First-principles data

At the DFT (PBEsol) level, the C$_{N}$ defect (site 2 of 4) in In$_{2}$NP (P3m1) (substitution level 1/12) (remark: doubtful) shows a net spin moment of the cell of 0.342 μB and a largest spin moment on one atom of 0.055 μB.
According to HISS, the (110) surface of HfMnIrRh (F$\bar{4}$3m) (4.4 Å thick) (remark: doubtful) has a work function of 4.20 eV.